First-principles data

Compound, Symmetry, Case, Method, Remark, me* [mₑ]
orthorhombic BeSiN2, -, "-1.5% biaxial strain in the (010) plane, other dimensions held", TASK, -, 0.45
Al2Ga2NP3, Cm, -1% biaxial strain in the (100) plane, DFT (r2SCAN), -, 0.33
RhKCs2F6, Fm-3m, -, DFT (r2SCAN), -, 2.31
C20H16Br2, P-1, at 3 GPa, HSE06+D3, -, 1.31
C12H12CrO6, R3, at 1.5 GPa, r²SCAN+rVV10, doubtful: the result may have an error that comes from the set-up or the analysis, 4.18
Al6GaIn3As6Sb4, C2, "+2% uniaxial strain along [100], other dimensions held", DFT (r2SCAN), -, 0.08
YAB (YAl3B4O12), R32, -, HLE17, doubtful, 4.79
GaSiO3, P-31m, +0.75% shear strain between [1-100] and [0001], DFT (PBEsol), -, 0.39
C8H6N2O2S4, P-1, -, r²SCAN-L, -, 1.19
BaGa2PbO6, R-3, -, N12, -, 0.43
scheelite ZrGeO4, -, "-1.5% biaxial strain in the (001) plane, other dimensions held", DFT (r2SCAN), -, 1.05
titanite-type CaGe2O5, C2/c, at 12 GPa, DFT (r2SCAN), -, 0.37